Formula & System & Theory & Remark & non-dissociative adsorption energy (negative if bound) [eV] \\
\hline
clean Cu(111) & HCOOH adsorbed, 0.88 nm² supercell & optB88-vdW//r²SCAN+rVV10 & not checked against measurements & -0.45 \\